Simulation summary

compound  system  theory  remark  result
the reaction N(CH3)3* → CH3N(CH2)CH3* + H* on Al-terminated γ-TiAl(110)  -  harmonic transition-state theory on r2SCAN+rVV10//rev-vdW-DF2  the same calculation in rev-vdW-DF2 missed its lab check on barriers; the slab's lower magnetic state isn't used  log10 kf(200 °C) in s⁻¹ -3.2; log10 kf(300 °C) in s⁻¹ -0.5; log10 kf(400 °C) in s⁻¹ 1.5; log₁₀(k_−1/s⁻¹), reverse step, per site with θ = 1 for each reacting adsorbate, T = 300 °C -0.6; log₁₀ of the surface reaction probability per collision from the gas phase at 300 °C -7.8
loss of one H atom from adsorbed AlHI to the surface, forming AlI* and H*, on Al-terminated CuAl2(001) (θ phase)  -  harmonic transition-state theory on optB88-vdW//rev-vdW-DF2  the same calculation in rev-vdW-DF2 missed its lab check on barriers  log10 kf(200 °C) in s⁻¹ 8.1; log10 kf(300 °C) in s⁻¹ 8.9; log10 kf(400 °C) in s⁻¹ 9.5; log₁₀(k_−1/s⁻¹), reverse step, per site with θ = 1 for each reacting adsorbate, T = 300 °C 9.9
the reaction cyclo[CH2CH2CH2CHCHCH]* → chd* + H* on Mo(111)  chd: 1,3-cyclohexadiene  harmonic transition-state theory on rev-vdW-DF2  this method missed its lab check on barriers  log10 kf(200 °C) in s⁻¹ 12.1; log10 kf(300 °C) in s⁻¹ 12.3; log10 kf(400 °C) in s⁻¹ 12.4; log₁₀(k_−1/s⁻¹), reverse step, per site with θ = 1 for each reacting adsorbate, T = 300 °C 7.3
COH* → CO* + H* step on the Ni-terminated δ-Ni2Si(100) slab (axes b < a < c)  -  harmonic transition-state theory on r2SCAN+rVV10//rev-vdW-DF2  the same calculation in rev-vdW-DF2 missed its lab check on barriers  log10 kf(200 °C) in s⁻¹ 8.1; log10 kf(300 °C) in s⁻¹ 9.0; log10 kf(400 °C) in s⁻¹ 9.6; log₁₀(k_−1/s⁻¹), reverse step, per site with θ = 1 for each reacting adsorbate, T = 300 °C -6.8
reaction Ir(C2H4)* → Ir* + C2H4* on Ir(111) precovered with 3.9 CO per nm²  1.03 nm² cell  harmonic transition-state theory on optB88-vdW//rev-vdW-DF2  the same calculation in rev-vdW-DF2 missed its lab check on clean surfaces' barriers; DFT didn't follow the whole path  log10 kf(200 °C) in s⁻¹ -2.1; log10 kf(300 °C) in s⁻¹ 0.3; log10 kf(400 °C) in s⁻¹ 2.1; log₁₀(k_−1/s⁻¹), reverse step, per site with θ = 1 for each reacting adsorbate, T = 300 °C 10.6
CNH2* → CNH* + H* on the Si-terminated C54-TiSi2(111) surface  -  harmonic transition-state theory on RPBE//rev-vdW-DF2  -  log10 kf(200 °C) in s⁻¹ 3.5; log10 kf(300 °C) in s⁻¹ 5.1; log10 kf(400 °C) in s⁻¹ 6.3
the reaction CHNH* → HCN* + H* on Ru(10-15)  -  harmonic transition-state theory on r2SCAN+rVV10//rev-vdW-DF2  the same calculation in rev-vdW-DF2 missed its lab check on barriers  log10 kf(200 °C) in s⁻¹ 3.1; log10 kf(300 °C) in s⁻¹ 4.9; log10 kf(400 °C) in s⁻¹ 6.2; log₁₀(k_−1/s⁻¹), reverse step, per site with θ = 1 for each reacting adsorbate, T = 300 °C 0.0
SiF* + H* → HF* + Si* on an Si-terminated tetragonal-phase WSi2(112) slab  -  harmonic transition-state theory on RPBE//rev-vdW-DF2  the surface itself rearranges  log10 of the forward reaction rate per site in s⁻¹ at unit coverages and 200 °C -7.1; log10 of the forward reaction rate per site in s⁻¹ at unit coverages and 300 °C -3.6; log10 of the forward reaction rate per site in s⁻¹ at unit coverages and 400 °C -1.1
reaction Ru(Me-amd)* → Ru* + Me-amd* on Ru/Si-terminated CsCl-type RuSi(110)  Me-amd: N,N'-dimethylacetamidinate  harmonic transition-state theory on RPBE//rev-vdW-DF2  -  log10 kf(200 °C) in s⁻¹ 0.2; log10 kf(300 °C) in s⁻¹ 2.1; log10 kf(400 °C) in s⁻¹ 3.4; log₁₀(k_−1/s⁻¹), reverse step, per site with θ = 1 for each reacting adsorbate, T = 300 °C 7.3
reaction Ta((CH3)3CN)(NH2)* → Ta((CH3)3CNH)(NH)* on N-terminated ε-TaN(10-11)  -  harmonic transition-state theory on rev-vdW-DF2  this method missed its lab check on barriers  log10 kf(200 °C) in s⁻¹ -6.7; log10 kf(300 °C) in s⁻¹ -3.4; log10 kf(400 °C) in s⁻¹ -1.0; log10 of the reverse rate coefficient in s⁻¹ at 300 °C -1.9
CNH2* → NH2* + C* on Al/Rh-terminated RhAl(110)  -  harmonic transition-state theory on r2SCAN+rVV10//rev-vdW-DF2  the same calculation in rev-vdW-DF2 missed its lab check on barriers  log10 kf(200 °C) in s⁻¹ -4.6; log10 kf(300 °C) in s⁻¹ -1.5; log10 kf(400 °C) in s⁻¹ 0.7; log₁₀(k_−1/s⁻¹), reverse step, per site with θ = 1 for each reacting adsorbate, T = 300 °C 6.1
breakdown of RhCl(PF3)2* into RhCl(PF3)* and PF3* on an Rh(111) surface carrying a preadsorbed Si layer of 10.2 atoms per nm²  1.57 nm² cell  harmonic transition-state theory on optB88-vdW//rev-vdW-DF2  the same calculation in rev-vdW-DF2 missed its lab check on clean surfaces' barriers; an adsorbed state may be short-lived; it may split as it lands; the surface itself rearranges; only an estimate, as no saddle converged; may be too fast, as any rise to the separated fragments isn't counted  log10 kf(200 °C) in s⁻¹ 6.6; log10 kf(300 °C) in s⁻¹ 7.5; log10 kf(400 °C) in s⁻¹ 8.2
loss of one B atom from adsorbed BBB to the surface, forming B2* and B*, on Si-terminated CoSi2(111)  -  harmonic transition-state theory on optB88-vdW//rev-vdW-DF2  the same calculation in rev-vdW-DF2 missed its lab check on barriers; a pose that displaces a surface atom is lower; the saddle has no imaginary mode on a rigid slab; the surface itself rearranges; a lower path, on which other bonds change too, may exist  log10 kf(200 °C) in s⁻¹ 3.9; log10 kf(300 °C) in s⁻¹ 5.4; log10 kf(400 °C) in s⁻¹ 6.4
reaction ScCp2* + AlH3Cl* → ScHCp2* + AlH2Cl* on Al/Sc-terminated Al3Sc(111)  -  harmonic transition-state theory on RPBE//rev-vdW-DF2  only an estimate, as no saddle converged  log10 of the forward reaction rate per site in s⁻¹ at unit coverages and 200 °C 10.6; log10 of the forward reaction rate per site in s⁻¹ at unit coverages and 300 °C 10.9; log10 of the forward reaction rate per site in s⁻¹ at unit coverages and 400 °C 11.1; log₁₀(k_−1/s⁻¹), reverse step, per site with θ = 1 for each reacting adsorbate, T = 300 °C 7.9
reaction Zn(dmap)* → Zn* + dmap* on Cu(111)  dmap: 1-dimethylamino-2-propoxide  harmonic transition-state theory on optB88-vdW//rev-vdW-DF2  the same calculation in rev-vdW-DF2 missed its lab check on barriers  log10 kf(200 °C) in s⁻¹ 5.3; log10 kf(300 °C) in s⁻¹ 6.6; log10 kf(400 °C) in s⁻¹ 7.5; log₁₀(k_−1/s⁻¹), reverse step, per site with θ = 1 for each reacting adsorbate, T = 300 °C 9.6
CH3CH(CH3)NC* → CH3CH(CH2)NC* + H* on Ni(111)  -  harmonic transition-state theory on rev-vdW-DF2  this method missed its lab check on barriers  log10 kf(200 °C) in s⁻¹ 4.0; log10 kf(300 °C) in s⁻¹ 5.4; log10 kf(400 °C) in s⁻¹ 6.5; log₁₀(k_−1/s⁻¹), reverse step, per site with θ = 1 for each reacting adsorbate, T = 300 °C 8.5
the reaction SiF* → F* + Si* on W(110)  -  harmonic transition-state theory on optB88-vdW//rev-vdW-DF2  the same calculation in rev-vdW-DF2 missed its lab check on barriers  log10 kf(200 °C) in s⁻¹ 2.7; log10 kf(300 °C) in s⁻¹ 4.4; log10 kf(400 °C) in s⁻¹ 5.6; log₁₀(k_−1/s⁻¹), reverse step, per site with θ = 1 for each reacting adsorbate, T = 300 °C 6.9
scission of surface-bound Ti(HBr)NBr2 into surface-bound TiNBr2 and HBr on the N/Ti termination of TiN(100)  -  harmonic transition-state theory on rev-vdW-DF2  this method missed its lab check on barriers; a bond is so stretched that an adsorbate may be little more than its pieces; freeing the products takes more than this barrier; a reactant or product has no intact minimum  log10 kf(200 °C) in s⁻¹ 11.9; log10 kf(300 °C) in s⁻¹ 12.0; log10 kf(400 °C) in s⁻¹ 12.1
the reaction Mo(OH)* → Mo* + OH* on Si-terminated tetragonal MoSi2(112)  -  harmonic transition-state theory on RPBE//rev-vdW-DF2  the saddle is mainly another motion than the bond's breaking  log10 kf(200 °C) in s⁻¹ -3.4; log10 kf(300 °C) in s⁻¹ -0.7; log10 kf(400 °C) in s⁻¹ 1.2; log₁₀(k_−1/s⁻¹), reverse step, per site with θ = 1 for each reacting adsorbate, T = 300 °C 1.6
the reaction SiHI2* → SiHI* + I* on Si-terminated IrSi(011) (axes b < a < c)  -  harmonic transition-state theory on optB88-vdW//rev-vdW-DF2  the same calculation in rev-vdW-DF2 missed its lab check on barriers  log10 kf(200 °C) in s⁻¹ 12.3; log10 kf(300 °C) in s⁻¹ 12.4; log10 kf(400 °C) in s⁻¹ 12.5; log₁₀(k_−1/s⁻¹), reverse step, per site with θ = 1 for each reacting adsorbate, T = 300 °C 8.3
reaction Ta(Cp)* + H* → Ta* + CpH* on Si-terminated TaSi2(10-12)  -  harmonic transition-state theory on rev-vdW-DF2  this method missed its lab check on barriers; the saddle is only one stage's, and another may be higher; DFT didn't follow the whole path  log10 of the forward reaction rate per site in s⁻¹ at unit coverages and 200 °C -29.9; log10 of the forward reaction rate per site in s⁻¹ at unit coverages and 300 °C -22.6; log10 of the forward reaction rate per site in s⁻¹ at unit coverages and 400 °C -17.4; log₁₀(k_−1/s⁻¹), reverse step, per site with θ = 1 for each reacting adsorbate, T = 300 °C 0.3
H elimination from adsorbed cyclo[CH(SiH2)CHCHCHCH] to adsorbed cyclo[CH(SiH)CHCHCHCH] plus adsorbed H on the Si-terminated NiSi2(111) surface  -  harmonic transition-state theory on optB88-vdW//rev-vdW-DF2  the same calculation in rev-vdW-DF2 missed its lab check on barriers; the saddle has no imaginary mode on a rigid slab; the barrier may be too low, as DFT didn't follow the whole path  log10 kf(200 °C) in s⁻¹ 2.3; log10 kf(300 °C) in s⁻¹ 4.1; log10 kf(400 °C) in s⁻¹ 5.4; log₁₀(k_−1/s⁻¹), reverse step, per site with θ = 1 for each reacting adsorbate, T = 300 °C 4.8
loss of one I atom from adsorbed AlBrI3 to the surface, forming AlBrI2* and I*, on Al-terminated Al3Ta(110)  -  harmonic transition-state theory on rev-vdW-DF2  this method missed its lab check on barriers; a bond is so stretched that an adsorbate may be little more than its pieces; an earlier saddle may be higher  log10 kf(200 °C) in s⁻¹ 11.5; log10 kf(300 °C) in s⁻¹ 11.6; log10 kf(400 °C) in s⁻¹ 11.7
dissociation of adsorbed CO into adsorbed C and O atoms on the Ni/Si-terminated NiSi(111) surface  -  harmonic transition-state theory on optB88-vdW//rev-vdW-DF2  the same calculation in rev-vdW-DF2 missed its lab check on barriers  log10 kf(200 °C) in s⁻¹ 2.4; log10 kf(300 °C) in s⁻¹ 4.0; log10 kf(400 °C) in s⁻¹ 5.2; log₁₀ of the surface reaction probability per collision from the gas phase at 300 °C -3.8